At the r2SCAN+rVV10 level, a C atom (in C4H12NO3Si; bonded to 2 H, N and C) of the adsorbed product of the step O-SiH2(NEt2)* + O3 → O-SiH2(NEtCHMe-OOOH)* (earlier: SiH2(NEt2)2 binds at O-H and loses NEt2 as HNEt2) on low-cristobalite SiO2 (101) facet terminated by single silanols at 4.9/nm² (adsorbate coverage of 0.61 per nm²) (remark: the product may have lower forms) shows a bonded C–H distance of 1.09 Å, a bonded C–N distance of 1.47 Å, a C–C bond length of 1.52 Å and a vertical distance above the highest heavy atom of the adsorbate-free surface of 2.6 Å.